Simulation summary

1. BaGa2Ge2O8 (P21/c), Ga on Ge's site, site 4e at 0.06 0.08 0.74: r2SCAN with HSE06 band edges (remark: further charges may be stable) transition level above valence band (0/-1) 2.12 eV, transition level below conduction band (0/-1) 3.20 eV
2. MgSr2BaSi2O8 (P-3m1), Va_O center, site multiplicity 6, Wyckoff letter i, coordinates 0.18, 0.82, 0.68: DD-RSH-CAM (remark: further charges may be stable) transition level above valence band (+2/0) 4.81 eV, transition level below conduction band (+2/0) 3.75 eV, transition level above valence band (0/-2) 7.71 eV, transition level below conduction band (0/-2) 0.84 eV